formula, symmetry, theory, "calculated smallest direct band-gap energy Eg,dir [eV]", calculated band gap in the presence of spin-orbit coupling [eV], volumetric mass density [g/cm3], energy above the lowest-energy combination of other phases [meV per atom]
Bi₁₆SnO₄₀S₇, P1, HSE, 3.75, 3.08, 7.54, 90
SrS3, Aea2, HSEsol, 1.96, 1.96, 3.15, 22